First-principles data

With r2SCAN+rVV10, we obtain for the (11-28) facet of barium polonide (No. 194) a surface energy of 0.50 J/m².
With r2SCAN+rVV10, we obtain for the (001) facet of Ba₃BiC₄Cs₄F₃O₁₂Se (No. 6) a surface energy of 0.36 J/m².
Calculations on the (130) facet of Co₃Mn (No. 65) with r²SCAN yield a surface energy of 2.55 J/m².
With r²SCAN, we obtain for the (10-10) facet of Li₈Sb (No. 164) a surface energy of 0.55 J/m².
Calculations on the (120) facet of wurtzite-derived magnesium germanium nitride with r²SCAN yield a surface energy of 1.95 J/m².
Calculations on the (110) facet of HfOTi (No. 65) with r²SCAN yield a surface energy of 1.81 J/m².
Calculations on the (-111) surface of BaCuO2(O2) (P-1) with r2SCAN+U yield a surface energy of 0.41 J/m².
Calculations on the (103) surface of SrRh2Sb2 (P4/nmm) with r²SCAN yield a surface energy of 0.82 J/m².
With r²SCAN, we obtain for the (221) surface of Ga3Al2As5 (C2) a surface energy of 0.78 J/m².
Calculations on the (10-12) facet of AlFe₃Tb₂ (No. 194) with r²SCAN yield a surface energy of 1.47 J/m².
With r²SCAN, we obtain for the (10-10) facet of Ba₃Ir₂O₉ (No. 187) (remark: may be polar) a surface energy of 0.68 J/m².
With r²SCAN, we obtain for the (112) facet of CaIrRh (No. 63) a surface energy of 1.62 J/m².